Calculated properties

According to DFT-HSE06, Ga4CdO7 (C2/c, monoclinic) has a theoretical band-gap energy of 3.81 eV.
According to DFT-HSE06, skutterudite Sn3Ir2Se3 (R-3) has a theoretical band-gap energy of 1.13 eV.
According to DFT-HSE06, ordered Sn1.5Si0.5O6P (P1, triclinic) has a theoretical band-gap energy of 5.11 eV.
According to DFT-r2SCAN, CsLuSc2Hf2N6 (P-3m1) has a theoretical band-gap energy of 0.96 eV.